{"formula": "alpha-BeO", "case": "F_O–B_Be, charge -2, atom: Be with 2 O at 1.65 to 1.67 Å, 1 F at 1.73 Å and 1 B at 1.90 Å, 1.7 Å from the defect", "xc": "HSE06 ΔSCF on r2SCAN geometries", "remark": "such values missed their lab check, which had only other elements", "Be 1s core-level shift relative to the perfect crystal [eV]": -1.95}
{"formula": "dissociation of adsorbed C2H4 into 2 adsorbed CH2 on Rh(100)", "xc": "harmonic transition-state theory on RPBE//rev-vdW-DF2", "log10 of the forward rate coefficient in s⁻¹ at 200 °C": -0.3, "log10 of the forward rate coefficient in s⁻¹ at 300 °C": 1.9, "log10 of the forward rate coefficient in s⁻¹ at 400 °C": 3.5, "log10 of the reverse rate constant in s⁻¹ at 300 °C, per site at unit coverages": 4.2, "log10 of the probability of reaction per surface impingement from the gas at 300 °C": -8.7}
{"formula": "substitutional silicon on an zirconium site in a-ZrB2", "case": "average over sites", "xc": "RPBE on r2SCAN geometries", "remark": "not checked against measurements; a learned potential made the glass; some hops differ from the host atom's; sites were chosen for an easy hop of the host's atom", "energy gained on bringing a Zr vacancy from far away to a neighbouring site [eV]": 0.23}
{"formula": "gas-phase dissociation PtCl2(cod) → PtCl2 + cod", "case": "cod: 1,5-cyclooctadiene", "xc": "B2GP-PLYP-D3(BJ)//ωB97X-D3(BJ)", "remark": "not checked against measurements", "0 K bond dissociation energy [eV]": 3.78}
{"formula": "a-GaZnO (Ga:Zn = 2:1)", "case": "Ga atom (bonded to 4 O; 3.16 Å from the defect) at interstitial H (charge -1; as a hydroxyl; nearest metals Ga at 2.4 Å, Ga at 2.6 Å, Ga at 2.8 Å, Ga at 2.9 Å and Ga at 3.1 Å)", "xc": "HSE06 on r2SCAN geometries", "remark": "such values missed their lab check; a learned potential made the glass; metals trap two of the electrons", "⁷¹Ga C_Q [MHz]": 18.6}
{"formula": "(NH2 + H)/GaN(10-10) at a coverage of one NH2 on each surface Ga and one H on each surface N", "case": "reaction N-GaCl2* + NH3 → N-GaCl(NH2)* + HCl (co-reactant's ligand exchange; following N-H* + GaCl3 → N-GaCl2* + HCl; the grafted Ga is bonded to one N and one NH2 of the surface), 0.99 nm² surface cell", "xc": "RPBE//r2SCAN+rVV10", "remark": "not checked against measurements", "energy of adsorption of the unreacted species (exothermic taken as negative) [eV]": -0.06, "reaction energy from separated reactants to separated products [eV]": 1.02, "reaction energy ΔE at the best site sampled, with reactants and products at infinite separation [eV]": 0.97, "ΔE (separated reactants → adsorbed products, before desorption) [eV]": 0.18, "ΔE_des (gaseous product) [eV]": 0.84}
{"formula": "a-InGaO (In:Ga = 1:1)", "case": "Ga atom (bonded to 5 O at 1.87 to 2.01 Å), sample 5, generated by quenching, no defect introduced", "xc": "HSE06 on r2SCAN geometries", "remark": "such values missed their lab check; a learned potential made the glass", "⁷¹Ga C_Q [MHz]": -11.9}
{"formula": "V_O–2H complex near the Al2O3/As-terminated In0.5Ga0.5As(001) interface", "case": "depth 1.0 Å into a-Al2O3 above interface 1, the upper In0.5Ga0.5As(001) face with As termination", "xc": "HSE06", "remark": "one site in one model", "total spin magnetisation in charge state -1 [Bohr magnetons]": 1, "highest Hirshfeld atomic spin density, on As, q = -1 [Bohr magnetons]": 0.65}
{"formula": "abstraction reaction SiCl(CH3)3 + CH3 → SiCl(CH2)(CH3)2 + CH4 in the gas phase", "xc": "ωB97X-D3(BJ)", "ΔS‡(298 K, 1 bar) relative to separated reactants on the doublet surface [J/(mol K)]": -123.1, "zero-point energy correction to the activation enthalpy from separated reactants (doublet pathway) [kJ mol⁻¹]": -2.3}
{"formula": "amorphous phase of In-Ga-Zn-O with 5:1:6 cation stoichiometry", "case": "H atom (of a hydroxyl; nearest O at 1.003 and 1.59 Å; its O has In at 2.14 Å (which has 5 O), In at 2.18 Å (6 O), In at 2.59 Å (6 O)) at interstitial H (charge -1; as a hydroxyl; nearest metals In at 2.6 Å, In at 2.6 Å, In at 2.6 Å, Ga at 2.7 Å and Zn at 2.9 Å)", "xc": "LAK on r2SCAN geometries", "remark": "such values missed their lab check, which had only other elements; a learned potential made the glass; it may ionize in a larger cell; metals trap two of the electrons, and in HSE06 such forms are almost never as stable as charge +1; includes a lasting rearrangement of the glass", "²H quadrupolar coupling constant (C_Q) [MHz]": 0.179, "quadrupolar asymmetry parameter ηQ": 0.06}
{"formula": "anatase TiO2(001) hydroxylated to 4.7 terminal OH groups/nm²", "case": "F atom (bonded to B; one of 3 alike) of intact adsorbed BF3, 0.78 nm⁻² coverage", "xc": "HSE06 ΔSCF on r2SCAN+rVV10 geometries", "remark": "its lab check passed, but had no case like this; the real surface's full reconstruction is left out", "EB(F 1s) (adsorbate-free surface E_vac = 0, calibrated to one experimental line) [eV]": 691.07}
{"formula": "TiO2:Y,Sb (rutile, 1 Y_Ti + 1 Sb_Ti in 16 f.u.)", "case": "lowest in energy of the arrangements tried, relaxed to σij = 0, Cm space group", "xc": "r2SCAN+rVV10", "remark": "not checked against measurements; the rutile cell can't hold a distortion that may lower it", "fraction of O character at the top of the valence band": 0.98, "fractional contribution of titanium to the conduction band edge": 0.88, "fractional contribution of oxygen to the conduction band edge": 0.07}
{"formula": "hydroxyl-covered (0001) facet of hexagonal-phase La2O3 (10.0 OH/nm²)", "case": "band of the Hf-O stretch of O bonded to Hf and three La (mixed with the La-O stretch of O bonded to Hf and three La; one mode per cell) at the reacting site before the step O-HfCl3* + H2O → O-HfCl2(OH)* + HCl (earlier: HfCl4 binds at O-H and loses Cl as HCl), 1.2 nm² supercell", "xc": "r2SCAN+rVV10", "remark": "one of several forms of this termination", "mean bond distance of the stretching bonds [Å]": 1.952, "longitudinal Cartesian force constant between the bonded atoms [eV/Å²]": 15.9, "participation of the named motion in the band [%]": 57}
{"formula": "monoclinic HfO2", "sg": "P21/c", "case": "N on O's site next to N on O's site, on the O site with 3 Hf neighbours at a mean 2.08 Å and the O site with 3 Hf neighbours at a mean 2.08 Å, net spin 2 μB at charge +2 and 1 μB at charge +1", "xc": "HISS", "remark": "the spin is unsure; such values missed their lab check", "E_rel (q = +2, from the q = +1 geometry) [eV]": 1.40, "Huang–Rhys factor on the q = +2 potential energy surface, starting from the q = +1 structure": 34, "effective harmonic phonon energy of the q = +2 potential energy curve in the +2/+1 configuration coordinate diagram [meV]": 37, "E_rel (q = +1, from the q = +2 geometry) [eV]": 1.34, "Huang–Rhys factor on the q = +1 potential energy surface, starting from the q = +2 structure": 33, "effective harmonic phonon energy of the q = +1 potential energy curve in the +2/+1 configuration coordinate diagram [meV]": 36}
{"formula": "adsorbed SiH3N(CH3)2 on Si-terminated CoSi2(111) carrying 9.0 pre-adsorbed Cl per nm²", "case": "1.12 nm² surface supercell", "xc": "rev-vdW-DF2", "remark": "this method missed its lab check on clean surfaces; the surface itself rearranges; may include a further rebuilding of the surface; it binds differently on the clean surface", "ΔE_ads relative to the clean surface (positive = weaker adsorption) [eV]": 0.59}
{"formula": "pre-reactive complex for the protonolysis reaction InF3 + H2O2 → In(OOH)F2 + HF in the gas phase", "case": "2S+1 = 1", "xc": "ωB97X-D3(BJ)", "entropy change from the isolated reactants at 298 K and 1 bar [J/(mol K)]": -145.1, "sum of Hirshfeld atomic charges Σq over the fragment from reactant 1 [e]": -0.16}